Calculated properties

Compound & Symmetry & System & Theory & Remark & Formation energy E$_{f}$ [eV] \\
\hline
SnGe5N8 & F-43m & neutral Ge vacancy (6-fold site), 28-atom cell, from the pure elements & GGA-PBEsol & doubtful: it includes the strain energy of another functional's geometry & 8.09 \\
strontium gallium phosphide (Sr$_{3}$GaP$_{3}$) & Cmce, #64 & neutral missing Sr atom (8-fold site), 28-atom cell, chemical potentials of the pure elements & PBE+D3(BJ) & doubtful: it includes the strain energy of another functional's geometry & 4.65 \\